{"compound": "Ga4Au3Sr2Si2", "space_group": "Cmmm, #65", "method": "r²SCAN", "colour CIELAB (L*)": 78, "colour CIELAB (a*)": 0.00, "colour CIELAB (b*)": 0.00, "colour CIELAB (C*)": 1}